We ran DFT (r2SCAN) on Zr6Rh5Au (Immm) and found that its CIE 1976 lightness is 71, its color coordinate a* is 13, its b* value is 10 and its C* (CIELAB color) is 16.

When triclinic OZnZr₆ (P1̄, #2) is calculated with DFT (r2SCAN), the CIE 1976 lightness is 79, the color coordinate a* is 1, the b* value is 1 and the C* (CIELAB color) is 1.

When Ca2Rh5AgB2 (P4/mbm) is calculated with DFT (r2SCAN), the CIE 1976 lightness is 80, the color coordinate a* is -3, the b* value is 9 and the C* (CIELAB color) is 9.

We ran DFT (r2SCAN) on monoclinic AlCu₂La₂Mg₃ (Cm, #8) and found that its CIE 1976 lightness is 85, its color coordinate a* is -2, its b* value is 0.00 and its C* (CIELAB color) is 2.

When monoclinic CuS₄Y₅ (C2/m, #12) is calculated with DFT (r2SCAN), the CIE 1976 lightness is 75, the color coordinate a* is 0.00, the b* value is 23 and the C* (CIELAB color) is 23.

We ran DFT (r2SCAN) on orthorhombic Mg₅NdNi (Cmcm, #63) and found that its CIE 1976 lightness is 85, its color coordinate a* is 0.00, its b* value is 0.00 and its C* (CIELAB color) is 0.00.

We ran DFT (r2SCAN) on tetragonal CrGeIr₂ (I4/mmm, #139) and found that its CIE 1976 lightness is 81, its color coordinate a* is 2, its b* value is -3 and its C* (CIELAB color) is 3.

We ran DFT (r2SCAN) on cubic Lu₃NTl (Pm3̄m, #221) and found that its CIE 1976 lightness is 77, its color coordinate a* is 3, its b* value is 5 and its C* (CIELAB color) is 5.

When orthorhombic In₄Rh₂Zr₅ (Pbam, #55) is calculated with DFT (r2SCAN), the CIE 1976 lightness is 79, the color coordinate a* is 0.00, the b* value is 3 and the C* (CIELAB color) is 3.

When orthorhombic RhTaV (Amm2, #38) is calculated with DFT (r2SCAN), the CIE 1976 lightness is 82, the color coordinate a* is 0.00, the b* value is 1 and the C* (CIELAB color) is 1.

When monoclinic AgCuO₂ (C2/m, #12) is calculated with DFT (r2SCAN), the CIE 1976 lightness is 62, the color coordinate a* is 4, the b* value is -3 and the C* (CIELAB color) is 5.

When hexagonal BiInN₂Ti₄ (P6̄m2, #187) is calculated with DFT (r2SCAN), the CIE 1976 lightness is 78, the color coordinate a* is 2, the b* value is 1 and the C* (CIELAB color) is 2.

When orthorhombic CaLa₂Sn₅ (Cmcm, #63) is calculated with DFT (r2SCAN), the CIE 1976 lightness is 80, the color coordinate a* is 1, the b* value is 3 and the C* (CIELAB color) is 3.

When hexagonal CaLaNi₂Sb₂ (P6₃/mmc, #194) is calculated with DFT (r2SCAN), the CIE 1976 lightness is 69, the color coordinate a* is 5, the b* value is 11 and the C* (CIELAB color) is 13.

When monoclinic CuIn₂ (C2/c, #15) is calculated with DFT (r2SCAN), the CIE 1976 lightness is 92, the color coordinate a* is -2, the b* value is 1 and the C* (CIELAB color) is 2.

When orthorhombic Hf₆ScZr (Amm2, #38) is calculated with DFT (r2SCAN), the CIE 1976 lightness is 80, the color coordinate a* is -5, the b* value is 0.00 and the C* (CIELAB color) is 5.

We ran DFT (r2SCAN) on monoclinic NbPtTa₃ (P2₁/m, #11) and found that its CIE 1976 lightness is 82, its color coordinate a* is 0.00, its b* value is 5 and its C* (CIELAB color) is 5.

We ran DFT (r2SCAN) on monoclinic GeNiY₂ (P2₁/m, #11) and found that its CIE 1976 lightness is 77, its color coordinate a* is -4, its b* value is 8 and its C* (CIELAB color) is 8.

When monoclinic InLaRu (C2/m, #12) is calculated with DFT (r2SCAN), the CIE 1976 lightness is 74, the color coordinate a* is -1, the b* value is 3 and the C* (CIELAB color) is 4.

We ran DFT (r2SCAN) on cubic CuRhRuSi (F4̄3m, #216) and found that its CIE 1976 lightness is 76, its color coordinate a* is -2, its b* value is 4 and its C* (CIELAB color) is 4.

We ran DFT (r2SCAN) on orthorhombic Ca₂Ge₂Pd₃ (Pmma, #51) and found that its CIE 1976 lightness is 80, its color coordinate a* is 2, its b* value is 11 and its C* (CIELAB color) is 12.

When orthorhombic RhSbY₂ (Amm2, #38) is calculated with DFT (r2SCAN), the CIE 1976 lightness is 75, the color coordinate a* is -1, the b* value is -2 and the C* (CIELAB color) is 3.

We ran DFT (r2SCAN) on orthorhombic GeLaMg₂N (Cmcm, #63) and found that its CIE 1976 lightness is 73, its color coordinate a* is -1, its b* value is 3 and its C* (CIELAB color) is 3.

We ran r2SCAN+rVV10 on tetragonal Bi₄PY₅ (I4/m, #87) and found that its CIE 1976 lightness is 69, its color coordinate a* is 0.00, its b* value is 0.00 and its C* (CIELAB color) is 1.

We ran DFT (r2SCAN) on MgCrB4 (P6/mmm) and found that its CIE 1976 lightness is 72, its color coordinate a* is 4, its b* value is -2 and its C* (CIELAB color) is 4.

When orthorhombic Pt₂Si₂Y₃ (Cmcm, #63) is calculated with DFT (r2SCAN), the CIE 1976 lightness is 76, the color coordinate a* is -1, the b* value is 11 and the C* (CIELAB color) is 11.

We ran r2SCAN+rVV10 on monoclinic AuGaTe₄ (C2/m, #12) and found that its CIE 1976 lightness is 86, its color coordinate a* is -1, its b* value is 2 and its C* (CIELAB color) is 3.

When Sc4AuZn3 (P4/mmm) is calculated with DFT (r2SCAN), the CIE 1976 lightness is 73, the color coordinate a* is 1, the b* value is 2 and the C* (CIELAB color) is 2.

We ran DFT (r2SCAN) on orthorhombic InNb₃Rh₄ (Pmma, #51) and found that its CIE 1976 lightness is 80, its color coordinate a* is 2, its b* value is 1 and its C* (CIELAB color) is 2.

We ran DFT (r2SCAN) on orthorhombic Cu₂Eu (Imma, #74) and found that its CIE 1976 lightness is 81, its color coordinate a* is -1, its b* value is 7 and its C* (CIELAB color) is 7.

We ran DFT (r2SCAN) on tetragonal AlPt₉Ti₂ (P4/mmm, #123) and found that its CIE 1976 lightness is 83, its color coordinate a* is -2, its b* value is 0.00 and its C* (CIELAB color) is 3.

When RuTa3S6 (P6322) is calculated with DFT (r2SCAN), the CIE 1976 lightness is 66, the color coordinate a* is 0.00, the b* value is 1 and the C* (CIELAB color) is 1.